First-principles data

Within PET-OMat-S (machine-learned potential), Ru₃WNi₂Cu₂Al₈ (Fmmm, orthorhombic) is found to have a shear modulus (Hill average) of 62.73 GPa, a Young's modulus (Hill average) of 166.0 GPa, a highest zone-centre vibration of the computed cell of 358.1 cm⁻¹, a Poisson's ratio (Hill average) of 0.323, a longitudinal speed of sound in a polycrystal of 5.727 km/s and a transverse speed of sound in a polycrystal of 2.929 km/s. Within rVV10, a sheet of Zr3VSe8 (R-3m) (1 layer) is found to have a magnetic moment of 0.10 μB per atom. Within HSE06 hybrid DFT, the (11-20) surface of Mg4RhAu2Ag (R-3m) (6.8 Å film) (remark: doubtful: it includes the strain energy of another functional's geometry) is found to have a surface energy of 1.01 J/m². Within r2SCAN+SOC, a RhInBi(110) slab (F4̄3m, cubic) (6.8 Å film) is found to have a density of states within about 0.2 eV of the Fermi level of 0.605 states/eV per atom. epsilon-Fe2N-type tungsten hemicarbide was studied in r2SCAN+SOC (remark: doubtful: it includes the strain energy of another functional's geometry), where its formation energy equals -0.01 eV per atom. Experiment gives W2C (phase not stated) a formation enthalpy of -6.3 kcal/mol (298 K, combustion calorimetry). Within r2SCAN meta-GGA, the (10-10) surface of Sc3Ru3Ge2Si (P-62m) (12.0 Å film) is found to have a density of states within about 0.2 eV of the Fermi level of 0.450 states/eV per atom. Within HSEsol, a (11-20) film of CaCu2Al (about 10 Å thick, with Ga for the outermost Al) is found to have a work function of 3.76 eV. The (10-10) surface of CoSnF6 (R-3) (7.6 Å film) was studied in DFT (PBEsol), where its electron affinity equals 6.38 eV. Within HSE06 hybrid DFT, Co_Ni⁰ (site 3 of 3) in RuCo₂Ni₃Al₆ (I4mm, tetragonal) (24-atom cell) is found to have a density of states within about 0.4 eV of the Fermi level of 0.196 states/eV per atom, a spin polarisation near the Fermi level of -0.58 %, a net spin moment of the cell of 5.755 μB and a largest spin moment on one atom of 1.422 μB. The (101̄1) face of AlB₂ (aluminium diboride) (P6/mmm, hexagonal) (6.1 Å film) was studied in DFT (PBEsol), where its work function equals 4.56 eV. Pd substituting for Ge in D019 Fe3Ge (P63/mmc) (1 in 6) was studied in r2SCAN meta-GGA, where its density of states within about 0.4 eV of the Fermi level equals 0.666 states/eV per atom, its spin polarisation near the Fermi level equals -42.42 %, its net spin moment of the cell equals 46.9 μB and its largest spin moment on one atom equals 2.716 μB. O_S in Pd₃In₂S₂ (R3̄m, rhombohedral) (1 in 8) was studied in r2SCAN meta-GGA, where its lattice constant a equals 5.781 Å, its lattice constant c equals 13.51 Å, its mean distance from the doped site to its 3 nearest neighbours equals 2.160 Å and its change in volume per atom equals -1.703 %. Within PET-MAD-S 1.6 (machine-learned potential), CuAu₃InSb (R3m, rhombohedral) is found to have a volume of 19.2 Å³ per atom. K₂Se₅ (dipotassium pentaselenide) (C2/m, monoclinic) was studied in HSE12s, where its computed smallest direct gap equals 1.914 eV. RhMnNi2Se8 (C2/m) was studied in HSE06 hybrid DFT (remark: not the ground state), where its density of states within about 0.4 eV of the Fermi level equals 0.252 states/eV per atom, its spin polarisation near the Fermi level equals 37.84 % and its largest spin moment on one atom equals 3.680 μB. Mg₃NiIn₃Ge₂ (P6̄2m, hexagonal) was studied in r2SCAN+rVV10, where its formation energy equals -0.14 eV per atom. Al_Ga in Ba₂GaSn₆ (Fm3̄m, cubic) (1 in 4) was studied in optB88-vdW, where its density of states within about 0.4 eV of the Fermi level equals 0.530 states/eV per atom. The (010) surface of GaAl2AsSb2 (Cm) (6.4 Å film) was studied in r2SCAN meta-GGA, where its computed band gap equals 0.34 eV. The (110) surface of Ag5Al4 (I4/mmm) (12.3 Å film) was studied in r2SCAN+rVV10, where its surface energy equals 1.21 J/m². In_Ga in Mg₂Rh₅GaB₂ (P4/mbm, tetragonal) (1 in 4) was studied in DFT (PBEsol), where its density of states within about 0.4 eV of the Fermi level equals 0.289 states/eV per atom. W substituting for Cr in MoCr2 (Fd-3m) (1 in 16) was studied in vdW-DF-C09, where its density of states within about 0.4 eV of the Fermi level equals 1.285 states/eV per atom. CsAg₂Cl₃ (Cmcm, orthorhombic) was studied in SevenNet-l3i5 (machine-learned potential), where its elastic Debye temperature equals 108.5 K. Within r2SCAN+SOC, a Sc₂PdCu(110) slab (P4/mmm, tetragonal) (6.9 Å film) is found to have a surface energy of 1.38 J/m². Within HSE06 hybrid DFT, v_Mg⁰ (next to 7 Ag and 7 Mg) in Mg₄Ag₃ (R3̄, rhombohedral) (28-atom cell) is found to have a density of states within about 0.4 eV of the Fermi level of 0.282 states/eV per atom. Within DFT (PBEsol), Al_Zn in Y₂Co₂Zn (P4/mbm, tetragonal) (1 in 6) (remark: doubtful: the cells may be in different spin or electronic states, so their differences needn't come from the stated change) is found to have a substitution energy of -0.50 eV. V_As⁰ (8-fold site) in Sr₂CdAs₂ (Cmc2₁, orthorhombic) (30-atom cell) was studied in HSE06 hybrid DFT, where its computed widest gap near the Fermi level equals 0.519 eV, its computed gap between filled and empty levels equals 0.426 eV, its net spin moment of the cell equals 1 μB and its largest spin moment on one atom equals 0.094 μB. a MgCuAs(112̄0) slab (P6₃mc, hexagonal) (6.1 Å film) was studied in DFT (PBEsol), where its mean distance to the nearest neighbour equals 2.509 Å, its distance between the film's outermost nuclei equals 4.569 Å and its shortest distance between two atoms equals 2.424 Å. Within r2SCAN meta-GGA, a sheet of ZrGeSSe3 (Cmc21) (1 layer) is found to have a computed band gap of 1.34 eV. V_Se⁰ (next to 2 Cd and 2 Zn) in Cd₃ZnSSe₃ (Amm2, orthorhombic) (32-atom cell, from the pure elements) was studied in rev-vdW-DF2 (remark: doubtful: it includes the strain energy of another functional's geometry), where its formation energy equals 2.80 eV. The (100) surface of Na2ZnPH (P21/m) (17.9 Å film) was studied in HSE06 hybrid DFT, where its computed smallest direct gap equals 1.653 eV. a Zn₃SSeTe(100) slab (Imm2, orthorhombic) (4.0 Å film) was studied in rVV10, where its computed smallest direct gap equals 1.737 eV. Within r2SCAN meta-GGA, Ta₃WMo₈ (P1, triclinic) is found to have a lattice constant a of 5.292 Å, a lattice constant b of 6.376 Å and a lattice constant c of 6.934 Å.